Calculated properties

an isolated S atom on the clean (10-10) surface of wurtzite-phase ZnO was studied in transition-state theory on rev-vdW-DF2 with r2SCAN+rVV10's prefactor (remark: the same calculation in r2SCAN+rVV10 missed its lab check on barriers; assumes that the spin changes freely along the path), where its hopping rate per path in the second easiest direction at 25 °C equals 6.6e-10 s⁻¹, its hopping rate per path in the second easiest direction at 100 °C equals 1.8e-05 s⁻¹, its hopping rate per path in the second easiest direction at 250 °C equals 2.2 s⁻¹ and its hopping rate per path in the second easiest direction at 400 °C equals 1400 s⁻¹.